* the gas-phase dissociative ionization e⁻ + GeCl4(NH3) → GeCl4⁺ + NH3 + 2 e⁻: B2GP-PLYP-D3(BJ)//ωB97X-D3(BJ) (remark: not checked against measurements) 0 K thermochemical threshold energy 11.45 eV
* gas-phase dissociative ionization e⁻ + SnCl(NMe2) → Sn(NMe2) + Cl⁺ + 2 e⁻: r2SCAN-D4//ωB97X-D3(BJ) (remark: not checked against measurements) 0 K thermochemical threshold energy 17.18 eV
* gas-phase dissociative electron attachment e⁻ + AlH(NEt2) → AlH⁻ + NEt2: PBE0-D3(BJ)//ωB97X-D3(BJ) (remark: not checked against measurements) 0 K thermochemical threshold energy 2.14 eV
* gas-phase dissociative electron attachment e⁻ + TiCl3(NHtBu) → TiCl2(NHtBu) + Cl⁻: B2GP-PLYP-D3(BJ)//ωB97X-D3(BJ) (remark: not checked against measurements) 0 K thermochemical threshold energy 0.78 eV